Relaxed structures from a DFT study of ZrCp(NMe2)3 adsorbed on Si(111), with one Cl on each top Si atom

They can include metastable forms and reference structures, such as a clean host or a free molecule. Learned potentials proposed many of the starting structures, and made any amorphous part.

A slab (C11Cl9H32N3Si54Zr), relaxed in r2SCAN+rVV10 with the first 27 atoms held:
110
Lattice="11.531 0 0 -5.7655 9.9862 0 0 0 35" pbc="T T F"
H 1.921 1.11 5
H 5.765 1.11 5
H 9.609 1.11 5
H 0 4.439 5
H 3.843 4.439 5
H 7.687 4.439 5
H -1.922 7.767 5
H 1.921 7.767 5
H 5.765 7.767 5
Si 1.922 1.11 6.495
Si 5.766 1.11 6.495
Si 9.609 1.11 6.495
Si 0 4.438 6.495
Si 3.844 4.438 6.495
Si 7.687 4.438 6.495
Si -1.922 7.767 6.495
Si 1.922 7.767 6.495
Si 5.766 7.767 6.495
Si 0 0 7.28
Si 3.844 0 7.28
Si 7.687 0 7.28
Si -1.922 3.329 7.28
Si 1.922 3.329 7.28
Si 5.766 3.329 7.28
Si -3.844 6.657 7.28
Si 0 6.657 7.28
Si 3.844 6.657 7.28
Si -0.001 0 9.628
Si 3.843 0 9.627
Si 7.686 0 9.628
Si -1.923 3.329 9.628
Si 1.922 3.329 9.628
Si 5.766 3.329 9.629
Si 0.001 6.654 9.629
Si 3.845 6.657 9.63
Si 7.686 6.655 9.629
Si -0.001 2.22 10.412
Si 3.845 2.219 10.412
Si 7.688 2.218 10.416
Si -1.921 5.547 10.418
Si 1.925 5.546 10.418
Si 5.765 5.546 10.422
Si -3.844 8.874 10.411
Si -0.001 8.874 10.41
Si 3.843 8.877 10.414
Si -0.001 2.221 12.767
Si 3.846 2.221 12.766
Si 7.688 2.218 12.772
Si -1.921 5.546 12.775
Si 1.928 5.545 12.775
Si 5.763 5.545 12.781
Si -3.844 8.873 12.764
Si -0.003 8.873 12.763
Si 3.842 8.878 12.769
Si 1.923 1.108 13.521
Si 5.765 1.104 13.533
Si 9.611 1.11 13.544
Si 0.005 4.439 13.541
Si 7.689 4.435 13.544
Si -1.923 7.766 13.543
Si 1.919 7.767 13.535
Si 5.765 7.769 13.537
Si 3.845 4.432 13.56
Cl 1.909 1.115 15.584
Cl 5.763 1.084 15.596
Cl 9.615 1.115 15.607
Cl 0.018 4.443 15.605
Cl 3.846 4.401 15.625
Cl 7.691 4.428 15.61
Cl -1.927 7.772 15.606
Cl 1.905 7.776 15.597
Cl 5.761 7.783 15.601
H 5.846 5.689 17.592
H 3.603 6.628 17.558
H 0.162 2.421 17.706
H 3.592 1.07 17.85
H 5.798 2.56 18.079
H 1.342 1.337 18.452
H -0.025 4.771 18.556
C 3.467 6.334 18.607
C 0.66 2.162 18.653
C 5.687 5.496 18.663
H 2.405 6.107 18.742
C 4.048 1.382 18.778
C 5.219 2.16 18.898
H 6.34 4.675 18.958
N 4.303 5.198 18.951
N 1.355 3.294 19.221
H 6.019 6.397 19.201
H 3.702 7.212 19.23
H -0.126 1.793 19.332
C 0.405 4.363 19.484
Zr 3.318 3.618 19.852
H 0.873 5.184 20.032
C 3.578 1.096 20.084
H -0.436 4.002 20.097
H 2.693 0.527 20.331
C 5.475 2.359 20.274
H 6.29 2.929 20.697
C 4.461 1.697 21.009
H 4.389 6.032 21.597
N 2.952 4.514 21.68
H 4.374 1.667 22.085
H 1.461 3.1 22.113
C 3.717 5.561 22.316
C 2.037 3.887 22.609
H 3.059 6.34 22.731
H 1.319 4.614 23.017
H 4.325 5.18 23.153
H 2.56 3.434 23.468

A slab (C11Cl9H32N3Si54Zr), relaxed in r2SCAN+rVV10 with the first 27 atoms held:
110
Lattice="11.531 0 0 -5.7655 9.9862 0 0 0 35" pbc="T T F"
H 1.921 1.11 5
H 5.765 1.11 5
H 9.609 1.11 5
H 0 4.439 5
H 3.843 4.439 5
H 7.687 4.439 5
H -1.922 7.767 5
H 1.921 7.767 5
H 5.765 7.767 5
Si 1.922 1.11 6.495
Si 5.766 1.11 6.495
Si 9.609 1.11 6.495
Si 0 4.438 6.495
Si 3.844 4.438 6.495
Si 7.687 4.438 6.495
Si -1.922 7.767 6.495
Si 1.922 7.767 6.495
Si 5.766 7.767 6.495
Si 0 0 7.28
Si 3.844 0 7.28
Si 7.687 0 7.28
Si -1.922 3.329 7.28
Si 1.922 3.329 7.28
Si 5.766 3.329 7.28
Si -3.844 6.657 7.28
Si 0 6.657 7.28
Si 3.844 6.657 7.28
Si 3.844 0 9.629
Si -1.921 3.328 9.627
Si 1.921 3.328 9.63
Si 5.766 3.329 9.628
Si 0.003 6.657 9.627
Si 3.843 6.654 9.631
Si 7.686 6.657 9.628
Si 1.924 9.984 9.627
Si 5.763 9.985 9.629
Si 0 2.217 10.416
Si 3.845 2.219 10.414
Si 7.689 2.217 10.41
Si -1.92 5.549 10.406
Si 1.922 5.545 10.421
Si 5.766 5.546 10.42
Si -3.845 8.877 10.412
Si 0.003 8.876 10.412
Si 3.845 8.872 10.42
Si -0.002 2.217 12.773
Si 3.845 2.219 12.77
Si 7.689 2.217 12.762
Si 1.92 5.543 12.779
Si 5.768 5.544 12.777
Si -1.918 5.551 12.757
Si -3.845 8.877 12.766
Si 0.004 8.877 12.766
Si 3.844 8.872 12.778
Si 1.924 1.109 13.537
Si 5.768 1.11 13.537
Si 9.606 1.106 13.541
Si -0.007 4.436 13.542
Si 3.845 4.436 13.547
Si 7.699 4.435 13.53
Si -1.92 7.77 13.526
Si 1.921 7.763 13.546
Si 5.771 7.763 13.546
Cl 1.935 1.11 15.601
Cl 5.772 1.111 15.601
Cl 9.591 1.105 15.604
Cl -0.06 4.42 15.604
Cl 3.846 4.43 15.613
Cl 7.75 4.407 15.589
Cl -1.92 7.79 15.589
Cl 1.912 7.756 15.611
Cl 5.783 7.76 15.612
H 6.019 3.331 17.633
H 0.053 1.773 17.665
H -3.39 6.403 17.748
H 1.463 3.688 17.843
H -0.72 6.461 17.942
H 7.389 1.342 18.224
H 6.445 4.907 18.306
C 6.367 3.845 18.54
H 10.202 1.57 18.739
C -0.322 1.994 18.674
C -2.822 6.401 18.667
C 1.009 3.952 18.809
C -1.415 6.441 18.769
N -0.329 3.422 18.934
H 1.015 5.039 18.896
N 7.627 3.307 19.006
C 7.495 1.869 19.185
H 5.575 3.719 19.297
H 0.312 1.45 19.392
H 1.676 3.548 19.589
H 8.357 1.452 19.711
Zr -2.12 4.145 19.694
H 6.606 1.628 19.789
C -3.355 6.346 19.979
C -1.075 6.407 20.142
H 7.129 6.294 20.237
H -0.076 6.409 20.553
C -2.275 6.353 20.891
N 9.499 3.207 21.538
H 0.042 2.933 21.613
H 7.428 3.381 21.823
H -2.351 6.311 21.967
C -0.826 2.905 22.274
C 8.333 3.15 22.392
H -0.875 1.904 22.729
H 8.206 2.147 22.829
H -0.652 3.618 23.097
H 8.396 3.86 23.233

A slab (C11Cl9H32N3Si54Zr), relaxed in r2SCAN+rVV10 with the first 27 atoms held:
110
Lattice="11.531 0 0 -5.7655 9.9862 0 0 0 35" pbc="T T F"
H 1.921 1.11 5
H 5.765 1.11 5
H 9.609 1.11 5
H 0 4.439 5
H 3.843 4.439 5
H 7.687 4.439 5
H -1.922 7.767 5
H 1.921 7.767 5
H 5.765 7.767 5
Si 1.922 1.11 6.495
Si 5.766 1.11 6.495
Si 9.609 1.11 6.495
Si 0 4.438 6.495
Si 3.844 4.438 6.495
Si 7.687 4.438 6.495
Si -1.922 7.767 6.495
Si 1.922 7.767 6.495
Si 5.766 7.767 6.495
Si 0 0 7.28
Si 3.844 0 7.28
Si 7.687 0 7.28
Si -1.922 3.329 7.28
Si 1.922 3.329 7.28
Si 5.766 3.329 7.28
Si -3.844 6.657 7.28
Si 0 6.657 7.28
Si 3.844 6.657 7.28
Si 0.001 0 9.629
Si -1.921 3.33 9.628
Si 1.919 3.326 9.627
Si 5.764 3.328 9.628
Si -3.844 6.658 9.629
Si -0.001 6.662 9.627
Si 3.848 6.656 9.627
Si -1.922 9.985 9.629
Si 1.923 9.985 9.628
Si -0.002 2.217 10.421
Si 3.841 2.217 10.413
Si 7.688 2.219 10.407
Si 1.922 5.547 10.402
Si 5.768 5.545 10.421
Si -1.921 5.551 10.414
Si -3.843 8.876 10.42
Si 0.001 8.879 10.421
Si 3.847 8.874 10.414
Si -0.007 2.216 12.78
Si 3.84 2.216 12.768
Si 7.688 2.219 12.757
Si 1.922 5.548 12.75
Si 5.772 5.542 12.78
Si -1.922 5.552 12.768
Si -3.843 8.876 12.779
Si 0.002 8.884 12.78
Si 3.848 8.874 12.768
Si 1.919 1.11 13.546
Si 5.768 1.122 13.545
Si 9.598 1.103 13.545
Si 0.003 4.443 13.527
Si 3.838 4.437 13.526
Si 7.699 4.431 13.546
Si -1.917 7.769 13.547
Si 1.926 7.761 13.527
Si 5.767 7.762 13.547
Cl 1.912 1.11 15.613
Cl 9.538 1.092 15.605
Cl 5.79 1.181 15.605
Cl 3.808 4.433 15.588
Cl 7.739 4.384 15.606
Cl 0.017 4.468 15.589
Cl 1.942 7.737 15.589
Cl -1.912 7.775 15.614
Cl 5.771 7.753 15.614
H -0.42 2.352 17.593
H 5.839 5.071 17.592
H 0.337 9.178 17.59
H -1.574 3.609 18.039
H 5.337 3.444 18.051
H 1.999 9.526 18.065
H 10.704 0.039 18.329
H 4.31 0.718 18.303
H 7.965 5.931 18.328
C -1.044 2.73 18.414
C 5.827 4.348 18.419
C 0.967 9.515 18.424
N 6.335 0.844 18.883
N 9.551 1.722 18.867
N 7.17 4.056 18.874
C 10.237 0.498 19.215
C 4.926 0.874 19.203
H -0.358 3.049 19.218
H 5.203 4.786 19.217
C 7.873 5.276 19.208
H 0.88 8.755 19.219
H 4.638 1.839 19.631
Zr 7.695 2.206 19.639
H -2.646 5.066 19.562
H 3.78 9.749 19.636
H 4.648 0.091 19.927
H 11.038 0.666 19.954
H 7.355 5.854 19.992
C 7.964 1.028 21.911
H 5.738 1.106 21.945
C 6.681 1.63 21.933
H 10.001 1.926 21.886
C 8.929 2.06 21.904
C 6.855 3.03 21.929
C 8.247 3.296 21.909
H 6.069 3.771 21.935
H 8.704 4.274 21.907
H 2.398 9.952 21.907

A slab (C11Cl9H32N3Si54Zr), relaxed in r2SCAN+rVV10 with the first 27 atoms held:
110
Lattice="11.531 0 0 -5.7655 9.9862 0 0 0 35" pbc="T T F"
H 1.921 1.11 5
H 5.765 1.11 5
H 9.609 1.11 5
H 0 4.439 5
H 3.843 4.439 5
H 7.687 4.439 5
H -1.922 7.767 5
H 1.921 7.767 5
H 5.765 7.767 5
Si 1.922 1.11 6.495
Si 5.766 1.11 6.495
Si 9.609 1.11 6.495
Si 0 4.438 6.495
Si 3.844 4.438 6.495
Si 7.687 4.438 6.495
Si -1.922 7.767 6.495
Si 1.922 7.767 6.495
Si 5.766 7.767 6.495
Si 0 0 7.28
Si 3.844 0 7.28
Si 7.687 0 7.28
Si -1.922 3.329 7.28
Si 1.922 3.329 7.28
Si 5.766 3.329 7.28
Si -3.844 6.657 7.28
Si 0 6.657 7.28
Si 3.844 6.657 7.28
Si 0 0 9.629
Si 3.843 0 9.629
Si -1.922 3.329 9.628
Si 1.923 3.328 9.628
Si 5.767 3.329 9.628
Si -3.843 6.657 9.629
Si 0 6.656 9.629
Si 3.845 6.658 9.628
Si 1.92 9.983 9.628
Si 0 2.22 10.414
Si 3.846 2.219 10.415
Si 7.689 2.215 10.41
Si -1.921 5.548 10.417
Si 1.924 5.547 10.413
Si 5.766 5.548 10.414
Si -3.843 8.876 10.417
Si -0.002 8.874 10.418
Si 3.845 8.876 10.415
Si 0 2.22 12.769
Si 3.848 2.22 12.77
Si 7.689 2.213 12.763
Si -1.923 5.546 12.774
Si 1.925 5.546 12.768
Si 5.767 5.546 12.769
Si -3.844 8.877 12.774
Si -0.003 8.873 12.776
Si 3.845 8.877 12.77
Si 1.924 1.114 13.535
Si 5.769 1.107 13.541
Si 9.611 1.109 13.543
Si 0.003 4.439 13.538
Si 3.847 4.437 13.544
Si 7.686 4.429 13.532
Si 1.924 7.765 13.536
Si 5.766 7.765 13.54
Si -1.926 7.764 13.551
Cl 1.929 1.127 15.598
Cl 5.776 1.102 15.602
Cl 9.614 1.114 15.604
Cl 0.026 4.445 15.603
Cl 3.853 4.439 15.606
Cl 7.686 4.409 15.59
Cl -1.955 7.76 15.619
Cl 1.921 7.764 15.599
Cl 5.761 7.771 15.606
H 3.946 0.011 17.631
H 7.502 6.488 17.737
H -1.738 5.098 17.769
H -4.164 9.245 17.778
H -0.196 7.028 17.894
H 1.298 7.779 18.453
C -2.426 5.203 18.594
C 7.892 5.93 18.575
H 1.096 6.021 18.576
C 0.568 6.985 18.677
C -1.738 9.897 18.724
C -4.022 9.245 18.87
H -0.708 9.629 18.967
H 1.476 0.265 19.229
H 3.825 0.904 19.153
N -2.665 8.904 19.237
H -4.738 8.543 19.302
C 7.293 5.813 19.85
C -2.276 4.635 19.882
N -0.01 7.171 19.988
H -1.446 4.027 20.212
H 6.358 6.256 20.16
Zr -2.06 7.184 20.206
C 8.137 5.015 20.658
H 1.737 7.989 20.838
C 1.005 7.186 21.016
H 1.569 6.241 21.053
H 7.953 4.744 21.687
H 0.556 7.356 21.995
H -3.127 9.552 21.988
N -2.276 7.653 22.199
H -1.464 5.801 22.783
C -2.897 8.828 22.77
C -1.953 6.678 23.218
H -3.832 8.582 23.299
H -2.234 9.313 23.501
H -2.845 6.33 23.761
H -1.261 7.096 23.964

A slab (C11Cl9H32N3Si54Zr), relaxed in r2SCAN+rVV10 with the first 27 atoms held:
110
Lattice="11.531 0 0 -5.7655 9.9862 0 0 0 35" pbc="T T F"
H 1.921 1.11 5
H 5.765 1.11 5
H 9.609 1.11 5
H 0 4.439 5
H 3.843 4.439 5
H 7.687 4.439 5
H -1.922 7.767 5
H 1.921 7.767 5
H 5.765 7.767 5
Si 1.922 1.11 6.495
Si 5.766 1.11 6.495
Si 9.609 1.11 6.495
Si 0 4.438 6.495
Si 3.844 4.438 6.495
Si 7.687 4.438 6.495
Si -1.922 7.767 6.495
Si 1.922 7.767 6.495
Si 5.766 7.767 6.495
Si 0 0 7.28
Si 3.844 0 7.28
Si 7.687 0 7.28
Si -1.922 3.329 7.28
Si 1.922 3.329 7.28
Si 5.766 3.329 7.28
Si -3.844 6.657 7.28
Si 0 6.657 7.28
Si 3.844 6.657 7.28
Si 3.846 -0.001 9.628
Si -1.92 3.328 9.627
Si 1.923 3.328 9.628
Si 5.768 3.328 9.628
Si 0.002 6.657 9.629
Si 3.845 6.654 9.63
Si 7.686 6.653 9.628
Si 1.924 9.983 9.629
Si 5.766 9.983 9.628
Si 0.001 2.216 10.411
Si 3.847 2.219 10.412
Si 7.691 2.216 10.413
Si -1.919 5.547 10.412
Si 1.924 5.546 10.418
Si 5.766 5.544 10.423
Si -3.84 8.872 10.409
Si 0.002 8.876 10.417
Si 3.845 8.873 10.417
Si 0 2.215 12.764
Si 3.848 2.221 12.766
Si 7.692 2.214 12.767
Si -1.919 5.547 12.765
Si 1.926 5.543 12.775
Si 5.765 5.54 12.782
Si -3.839 8.871 12.761
Si 0.003 8.876 12.774
Si 3.846 8.871 12.774
Si 1.926 1.105 13.519
Si 5.769 1.111 13.54
Si 9.614 1.104 13.543
Si 0.001 4.433 13.534
Si 7.696 4.432 13.535
Si -1.918 7.765 13.541
Si 1.923 7.762 13.544
Si 5.773 7.763 13.537
Si 3.841 4.432 13.561
Cl 1.947 1.089 15.582
Cl 5.77 1.131 15.603
Cl 9.621 1.103 15.606
Cl -0.015 4.416 15.597
Cl 3.814 4.414 15.625
Cl 7.719 4.419 15.597
Cl -1.918 7.764 15.605
Cl 1.923 7.757 15.609
Cl 5.788 7.766 15.602
H 5.877 5.295 17.525
H 3.954 6.773 17.606
H 3.998 0.189 17.713
H 1.088 2.493 17.841
H 1.27 5.147 18.082
H 2.461 0.67 18.439
H 6.112 1.207 18.569
C 5.701 5.008 18.571
C 3.514 0.495 18.653
H 6.03 3.97 18.678
C 3.873 6.519 18.673
C 1.129 3.039 18.772
C 1.215 4.442 18.897
N 4.304 5.166 18.933
H 2.838 6.672 18.979
N 4.14 1.669 19.219
H 6.356 5.633 19.198
H 4.494 7.246 19.221
H -2.182 9.621 19.339
C 5.54 1.386 19.493
Zr 3.431 3.528 19.847
H 6.014 2.21 20.032
H 5.646 0.485 20.118
C 1.117 2.483 20.074
H 1.07 1.431 20.316
C 1.259 4.757 20.276
H 1.342 5.745 20.703
C 1.194 3.545 21.005
H 5.013 5.672 21.561
N 4.393 3.677 21.672
H 3.894 1.689 22.133
H 1.212 3.449 22.08
C 4.938 4.864 22.29
C 4.303 2.583 22.614
H 5.944 4.675 22.695
H 5.293 2.317 23.015
H 4.318 5.216 23.13
H 3.661 2.827 23.476

A slab (C11Cl9H32N3Si54Zr), relaxed in r2SCAN+rVV10 with the first 27 atoms held:
110
Lattice="11.531 0 0 -5.7655 9.9862 0 0 0 35" pbc="T T F"
H 1.921 1.11 5
H 5.765 1.11 5
H 9.609 1.11 5
H 0 4.439 5
H 3.843 4.439 5
H 7.687 4.439 5
H -1.922 7.767 5
H 1.921 7.767 5
H 5.765 7.767 5
Si 1.922 1.11 6.495
Si 5.766 1.11 6.495
Si 9.609 1.11 6.495
Si 0 4.438 6.495
Si 3.844 4.438 6.495
Si 7.687 4.438 6.495
Si -1.922 7.767 6.495
Si 1.922 7.767 6.495
Si 5.766 7.767 6.495
Si 0 0 7.28
Si 3.844 0 7.28
Si 7.687 0 7.28
Si -1.922 3.329 7.28
Si 1.922 3.329 7.28
Si 5.766 3.329 7.28
Si -3.844 6.657 7.28
Si 0 6.657 7.28
Si 3.844 6.657 7.28
Si 0.001 0 9.628
Si 3.843 0.002 9.627
Si 7.688 -0.001 9.628
Si -1.921 3.329 9.629
Si 1.922 3.328 9.627
Si 5.768 3.328 9.629
Si -3.844 6.658 9.629
Si 0 6.657 9.628
Si 3.846 6.654 9.627
Si 0.001 2.219 10.415
Si 3.846 2.221 10.414
Si 7.691 2.218 10.417
Si -1.922 5.548 10.415
Si 1.923 5.546 10.411
Si 5.768 5.546 10.418
Si -3.843 8.877 10.415
Si -0.001 8.877 10.411
Si 3.845 8.873 10.409
Si 0.001 2.22 12.77
Si 3.845 2.224 12.769
Si 7.691 2.216 12.773
Si -1.923 5.549 12.771
Si 1.924 5.546 12.764
Si 5.769 5.546 12.775
Si -3.843 8.879 12.77
Si -0.004 8.88 12.764
Si 3.845 8.87 12.761
Si 1.926 1.112 13.538
Si 5.765 1.111 13.539
Si 9.614 1.099 13.533
Si 0.001 4.441 13.534
Si 3.845 4.441 13.545
Si 7.691 4.434 13.545
Si -1.921 7.769 13.541
Si 1.918 7.767 13.523
Si 5.769 7.767 13.54
Cl 1.928 1.12 15.602
Cl 5.769 1.119 15.601
Cl 9.635 1.053 15.598
Cl 3.843 4.449 15.608
Cl 7.696 4.423 15.611
Cl 0.001 4.452 15.598
Cl -1.922 7.774 15.604
Cl 1.909 7.76 15.587
Cl 5.766 7.773 15.604
H -0.179 2.344 17.545
H 8.053 2.012 17.637
H 3.611 8.621 17.832
H 0.722 0.18 18.134
H 1.11 9.628 18.076
H 2.706 7.183 18.347
H 4.478 7.166 18.332
H -1.452 3.082 18.533
C 7.641 1.674 18.575
C -0.541 2.484 18.574
C 3.6 7.796 18.553
C 7.018 0.427 18.805
H 0.226 3.07 19.102
C 0.434 0.401 19.173
N 10.758 1.216 19.226
H 1.283 0.916 19.645
H 6.053 9.435 19.69
C 7.636 2.398 19.79
H 8.046 3.386 19.945
N 3.631 8.291 19.909
Zr 9.168 0.341 20.207
C 6.625 0.382 20.165
H 0.361 9.541 20.65
H 4.559 6.577 20.716
C 7.003 1.603 20.771
H 2.793 6.56 20.8
C 3.676 7.216 20.871
H 6.849 1.874 21.804
H 3.725 7.613 21.886
H -0.016 1.457 21.951
N 9.669 0.497 22.199
C 10.84 1.146 22.749
H 2.115 9.568 22.824
C 8.761 0.078 23.243
H -0.958 2.039 23.336
H -0.14 0.472 23.421
H 8.409 0.926 23.852
H 3.474 9.35 23.929
